Compound & Space group & Case & Theory & Theoretical direct band gap [eV] \\
\hline
(010)-oriented MgCd$_{3}$S$_{2}$Te$_{2}$ surface & No. 8 & thickness t = 6.5 Å & HSE & 2.653 \\
(11$\bar{2}$0)-oriented GaAlAsSb surface & No. 160 & thickness t = 8.4 Å & HSE03 & 1.661 \\
BaO$_{6}$Br$_{2}$ & No. 15 & - & HSEsol & 5.958 \\
CdHg2Te3 & I-4m2 & (100) surface, 4.6 Å film & HISS & 2.315 \\